When monoclinic K2UZrS6 (P2_1/c) is calculated with r²SCAN+rVV10, the Zr quadrupolar coupling magnitude is 0.569 MHz and the highest Zr NQR frequency is 0.157 MHz. When orthorhombic SrIrGa3Al (Pmma) is calculated with r²SCAN, the Al quadrupolar coupling magnitude is 26.2 MHz and the highest Al NQR frequency is 7.83 MHz. We ran r²SCAN on orthorhombic LaTiN2 (Pmmn) and found that its Ti quadrupolar coupling magnitude is 21.8 MHz and its highest Ti NQR frequency is 4.51 MHz. We ran r²SCAN on cubic Mg4Ir7As6 (Im-3m) and found that its As quadrupolar coupling magnitude is 9.83 MHz and its highest As NQR frequency is 4.92 MHz. When tetragonal Rb2EuCl4 (I4/mmm) is calculated with r²SCAN+rVV10, the Eu quadrupolar coupling magnitude is 58.5 MHz and the highest Eu NQR frequency is 17.5 MHz. When SrGa2B2O7 (Cmcm) is calculated with r²SCAN, the Ga quadrupolar coupling magnitude is 14.4 MHz, the highest Ga NQR frequency is 7.53 MHz, the EFG Vzz (B) is 2.55 ×10²¹ V/m², the quadrupole asymmetry parameter for boron is 0.33, the B quadrupolar coupling magnitude is 2.51 MHz and the highest B NQR frequency is 1.28 MHz. We ran r²SCAN on tetragonal Sr2Au3Al4Sb (P-4m2) and found that its Sb quadrupolar coupling magnitude is 287 MHz and its highest Sb NQR frequency is 86.0 MHz. We ran r²SCAN+rVV10 on trigonal Pb2TeI2 (P-3m1) and found that its I quadrupolar coupling magnitude is 13.3 MHz and its highest I NQR frequency is 3.99 MHz. When HfTaSn (I4/mmm) is calculated with r²SCAN, the Ta quadrupolar coupling magnitude is 1234 MHz, the highest Ta NQR frequency is 264 MHz, the EFG Vzz (Sn) is -2.84 ×10²¹ V/m² and the quadrupole asymmetry parameter for tin is 0.00. We ran r²SCAN+rVV10 on trigonal NaLiPaBr6 (P-31c) and found that its Li quadrupolar coupling magnitude is 0.0086 MHz, its highest Li NQR frequency is 0.0043 MHz, its EFG Vzz (Br) is -8.03 ×10²¹ V/m², its quadrupole asymmetry parameter for bromine is 0.86, its Br quadrupolar coupling magnitude is 59.9 MHz and its highest Br NQR frequency is 33.5 MHz. When rhombohedral KNiAsO4 (R-3) is calculated with r²SCAN+U, the Ni quadrupolar coupling magnitude is 0.271 MHz, the highest Ni NQR frequency is 0.136 MHz, the EFG Vzz (As) is -6.02 ×10²¹ V/m², the quadrupole asymmetry parameter for arsenic is 0.00, the As quadrupolar coupling magnitude is 45.3 MHz and the highest As NQR frequency is 22.6 MHz. We ran r²SCAN on orthorhombic HfCoSi (Pnma) and found that its Co quadrupolar coupling magnitude is 37.8 MHz, its highest Co NQR frequency is 7.43 MHz, its EFG Vzz (Si) is -1.50 ×10²¹ V/m² and its quadrupole asymmetry parameter for silicon is 0.99.